Relaxed structures from a DFT study of the aqueous cleavage of the Si-N bond of SiF3-N(SiH3)2 (a cluster model of silicon nitride) by HF2⁻; 6 further explicit waters

They can include metastable forms and fragments. Learned potentials proposed many of the starting structures.

The reactants' complex (5 F, 19 H, 1 N, 6 O and 3 Si atoms, charge -1, singlet), relaxed in B3LYP-D4 in a continuum of water:
34
pbc="F F F"
F 1.799 -2.648 0.193
Si 1.547 -1.073 0.358
F 0.13 -0.831 -0.313
F 1.397 -0.918 1.936
N 2.826 -0.243 -0.347
Si 4.474 -0.882 -0.217
Si 2.699 1.259 -1.273
F 0.713 1.566 0.89
F -1.034 2.381 -0.352
O -2.496 -1.386 -2.089
O -1.081 0.688 2.883
O -1.478 1.094 -2.644
O -3.556 -1.11 0.458
O -1.822 -1.932 2.485
O -3.12 1.527 1.176
H 4.541 -1.755 0.977
H 5.392 0.27 -0.069
H 4.839 -1.652 -1.428
H 3.734 1.144 -2.332
H 3.018 2.447 -0.455
H 1.369 1.368 -1.901
H -0.111 1.956 0.287
H -2.131 -0.493 -2.319
H -3.204 -1.54 -2.732
H -0.327 0.927 2.309
H -1.859 1.039 2.386
H -0.613 1.015 -3.073
H -1.294 1.577 -1.801
H -2.921 -1.505 1.097
H -3.161 -1.243 -0.436
H -1.445 -1.033 2.659
H -1.062 -2.494 2.274
H -2.443 1.869 0.552
H -3.32 0.612 0.859

The products' complex (5 F, 19 H, 1 N, 6 O and 3 Si atoms, charge -1, singlet), relaxed in B3LYP-D4 in a continuum of water:
34
pbc="F F F"
F 0.756 0.722 -2.644
Si -0.037 -0.74 -2.331
F -0.933 -2.104 -1.875
F 0.784 -1.562 -3.548
N 3.687 -1.802 0.679
Si 4.231 -1.301 -0.885
Si 2.404 -1.208 1.671
F 1.147 -1.138 -1.182
F -1.28 -0.285 -3.39
O -1.655 1.444 2.327
O -3.931 2.254 1.118
O -1.684 -1.069 1.233
O -3.342 1.583 -1.47
O 0.108 2.181 0.359
O -0.964 0.182 -0.96
H 5.718 -1.371 -0.904
H 3.813 0.099 -1.122
H 3.755 -2.153 -2.005
H 1.148 -2.002 1.601
H 2.109 0.193 1.298
H 2.847 -1.251 3.09
H -2.531 1.031 -1.41
H -1.633 1.7 3.261
H 1.02 1.97 0.612
H -0.473 0.96 -0.547
H -4.695 1.73 1.404
H -3.778 1.992 0.175
H -1.651 -0.254 1.79
H -0.95 -1.623 1.543
H -3.993 1.025 -1.921
H -1.242 -0.39 -0.177
H -0.431 2.007 1.169
H -2.522 1.776 1.966
H 4.199 -2.594 1.074

An intermediate (5 F, 19 H, 1 N, 6 O and 3 Si atoms, charge -1, singlet), relaxed in B3LYP-D4 in a continuum of water:
34
pbc="F F F"
F 2.765 3.092 0.724
Si 1.581 1.968 0.818
F 0.728 2.966 1.892
F 2.41 1.055 -0.378
N 1.625 0.653 1.943
Si 0.694 0.765 3.422
Si 2.622 -0.748 1.612
F 0.337 2.147 -0.262
F -2.259 -2.516 -2.532
O -2.898 0.042 -2.277
O -2.126 0.729 0.292
O 1.225 -0.603 -2.297
O -0.575 1.373 -2.973
O -1.105 -1.642 1.15
O -0.297 -2.491 -1.237
H 1.239 1.767 4.371
H -0.735 1.065 3.172
H 0.759 -0.557 4.093
H 2.127 -1.574 0.487
H 2.615 -1.599 2.828
H 4.032 -0.371 1.346
H -1.355 1.297 0.126
H -2.752 -0.926 -2.422
H -1.308 -2.515 -1.913
H -0.567 -2.196 -0.317
H -2.464 0.507 -0.607
H 0.582 0.067 -2.637
H 1.715 -0.117 -1.605
H -0.357 1.875 -2.17
H -1.444 0.952 -2.773
H -3.77 0.246 -2.646
H -1.848 -2.174 1.473
H 0.306 -1.773 -1.606
H -1.502 -0.765 0.904

An intermediate (5 F, 19 H, 1 N, 6 O and 3 Si atoms, charge -1, singlet), relaxed in B3LYP-D4 in a continuum of water:
34
pbc="F F F"
F 2.159 -0.858 -0.755
Si 0.485 -0.673 -1.109
F 0.622 -1.649 -2.482
F -1.225 -0.536 -1.338
N 0.761 0.895 -1.978
Si -0.491 1.529 -2.979
Si 2.293 1.673 -1.846
F 0.197 -2.087 -0.162
F -3.277 1.376 1.693
O -3.066 -0.726 0.593
O 0.321 0.258 0.5
O -1.495 -2.538 1.868
O 0.585 -0.909 2.85
O 2.855 -1.961 1.67
O -0.982 2.52 0.813
H -1.034 0.535 -3.943
H -1.65 2.092 -2.234
H 0.061 2.647 -3.793
H 2.727 1.881 -0.44
H 3.401 0.967 -2.548
H 2.205 3.024 -2.465
H -0.163 1.134 0.567
H -2.439 -0.612 -0.16
H -0.568 3.042 1.517
H -1.84 2.216 1.186
H 0.362 -0.186 1.4
H -2.623 -1.404 1.165
H -0.895 -2.542 1.088
H -0.113 -1.592 2.789
H 1.418 -1.363 2.576
H -3.182 0.438 1.223
H 3.692 -1.56 1.95
H -1.772 -3.457 1.999
H 2.671 -1.573 0.788

An intermediate (5 F, 19 H, 1 N, 6 O and 3 Si atoms, charge -1, singlet), relaxed in B3LYP-D4 in a continuum of water:
34
pbc="F F F"
F -0.163 -2.259 0.994
Si -0.84 -0.72 0.832
F -1.391 0.857 0.674
F -1.931 -1.286 -0.337
N 0.453 -0.058 2.189
Si 1.897 -1.116 2.415
Si -0.32 0.45 3.739
F -1.932 -1.033 2.081
F 0.93 1.837 -1.296
O 1.462 2.446 1.199
O 0.404 -0.376 -0.425
O 1.078 -2.128 -2.221
O -1.264 2.54 -2.501
O -0.638 -1.421 -4.19
O -2.391 0.038 -2.717
H 2.87 -0.31 3.193
H 2.492 -1.475 1.118
H 1.507 -2.293 3.214
H 0.716 1.215 4.475
H -0.671 -0.749 4.521
H -1.473 1.326 3.476
H -0.212 -0.832 -4.831
H 1.321 2.301 0.226
H 0.831 0.836 1.789
H -2.267 -0.382 -1.842
H 0.665 -1.094 -1.087
H 0.872 -3.039 -1.963
H 0.591 0.573 -0.813
H -0.417 2.33 -2.02
H -1.757 3.125 -1.906
H 2.422 2.515 1.31
H -1.287 -0.848 -3.7
H -2.025 0.952 -2.617
H 0.466 -1.922 -2.978

An intermediate (5 F, 19 H, 1 N, 6 O and 3 Si atoms, charge -1, singlet), relaxed in B3LYP-D4 in a continuum of water:
34
pbc="F F F"
F 2.038 -1.761 -1.067
Si 1.395 -0.193 -1.248
F 2.442 0.146 -2.54
F 0.769 1.425 -1.317
N 0.036 -0.802 -2.31
Si -0.269 -2.494 -2.363
Si -0.87 0.311 -3.255
F 2.625 0.403 -0.165
F 0.433 -0.457 0.203
O 2.235 1.415 2.254
O -0.238 2.008 2.606
O 0.831 -1.735 2.536
O -1.21 2.37 0.269
O -2.22 -0.236 0.48
O -1.39 -0.211 3.151
H 0.764 -3.291 -3.083
H -0.434 -3.108 -1.018
H -1.548 -2.737 -3.088
H -0.022 1.248 -4.04
H -1.831 1.146 -2.481
H -1.691 -0.44 -4.247
H -0.617 2.219 1.666
H 2.817 2.188 2.308
H -1.809 1.591 0.252
H 0.758 1.789 2.475
H -0.704 1.129 2.89
H 0.827 -1.31 1.649
H 1.615 -1.374 2.978
H -1.306 -0.459 0.196
H -0.478 2.1 -0.332
H -1.878 -0.323 2.303
H -2.811 -0.77 -0.073
H 2.369 1.044 1.346
H -0.627 -0.835 3.064

An intermediate (5 F, 19 H, 1 N, 6 O and 3 Si atoms, charge -1, singlet), relaxed in B3LYP-D4 in a continuum of water:
34
pbc="F F F"
F -0.934 2.403 2.273
Si 0.085 1.362 1.417
F 1.12 2.653 1.065
F -0.994 0.076 1.701
N -0.948 1.782 -0.228
Si -0.091 2.911 -1.351
Si -2.668 2.245 0.073
F 1.054 0.332 0.472
F 0.965 0.957 2.809
O 0.746 -3.31 0.885
O -1.607 -2.048 0.103
O 2.254 -3.285 -1.366
O 1.715 -0.668 -2.018
O 1.888 -1.66 2.837
O -0.984 -0.491 -2.097
H -0.068 4.262 -0.763
H 1.246 2.387 -1.67
H -0.913 2.943 -2.586
H -2.703 3.675 0.436
H -3.37 2.052 -1.219
H -3.279 1.386 1.097
H 1.639 -0.25 -1.139
H -0.097 -2.887 0.594
H 1.713 -1.991 3.731
H -1.458 -1.615 -0.768
H -1.49 -1.309 0.733
H 3.178 -3.44 -1.118
H 1.746 -3.324 -0.511
H -0.993 0.893 -0.77
H 1.957 -1.607 -1.824
H -1.379 -0.39 -2.976
H 1.559 -0.738 2.842
H 1.117 -2.706 1.569
H -0.007 -0.6 -2.235

An intermediate (5 F, 19 H, 1 N, 6 O and 3 Si atoms, charge -1, singlet), relaxed in B3LYP-D4 in a continuum of water:
34
pbc="F F F"
F -0.223 0.461 -0.68
Si 1.358 0.702 -0.285
F 1.603 1.286 1.238
F 1.228 2.294 -0.846
N 2.658 0.331 -1.366
Si 3.326 -1.289 -1.395
Si 3.272 1.589 -2.421
F -3.281 0.403 2.499
F 1.377 -0.88 0.377
O -2.755 -1.793 -1.124
O -3.908 0.472 -0.156
O -0.879 -2.461 0.754
O -1.564 -1.155 2.973
O 0.746 0.09 3.638
O -2.194 2.38 -1.259
H 4.376 -1.317 -2.443
H 2.316 -2.313 -1.755
H 3.968 -1.668 -0.113
H 2.26 2.065 -3.394
H 4.394 1.007 -3.199
H 3.809 2.749 -1.67
H -2.492 -0.298 2.709
H -3.216 -0.983 -0.779
H 0.62 0.813 4.273
H -3.693 0.484 0.802
H -3.363 1.192 -0.55
H -1.547 -2.239 0.057
H -0.077 -1.958 0.511
H -3.452 -2.459 -1.225
H -0.729 -0.68 3.233
H -1.394 1.83 -1.165
H 1.092 0.52 2.833
H -1.333 -1.667 2.141
H -2.305 2.494 -2.215
